crystal & symmetry & case & functional & remark & result \\
\hline
HfPdCu & - & slab model of the (110) surface, ~7 Å thick, outermost Cu replaced by Mn & PBEsol & - & DOS within ~0.2 eV of E$_{F}$ 0.888 states/eV per atom; spin polarisation of the electronic states near the Fermi level -32.70 %; maximum site-projected spin moment 3.331 Bohr magnetons \\
TiSn$_{2}$TaS$_{8}$ & P2/m, #10 & free-standing 2D crystal, 3 ML & LDA & - & DOS within ~0.2 eV of E$_{F}$ 0.193 states/eV per atom \\
HfZr2N & R-3m & - & LDA & - & DOS within ~0.2 eV of E$_{F}$ 1.077 states/eV per atom; average Fermi velocity 2.818 10⁵ m/s \\
ZrSi2-type HfGe$_{2}$(110) surface & - & 11.0-Å-thick slab & HSE06 & doubtful & DOS within ~0.2 eV of E$_{F}$ 0.254 states/eV per atom \\